Computed values

bare (111) face of platinum, ethanol adsorbed, 1.07 nm² cell by r2SCAN+rVV10 (remark: its electronic state is in doubt) → minimum O(molecule)–Pt(surface) distance 2.28 Å, q_Bader of the adsorbed molecule 0.11 e